Computed values

Q: What does r2SCAN give for a freestanding 1.12-nm-thick (111)-oriented thin film of RuAl (ruthenium monoaluminide) [Pm-3m, #221] (13 atomic layers thick, Al-terminated top and bottom, top side covered with 6.5 ordered Cl adatoms per nm²) (remark: not checked against measurements)?
A: The E_ads per Cl atom (vs. ½ Cl2, negative = exothermic, ZPE excluded) is -2.62 eV.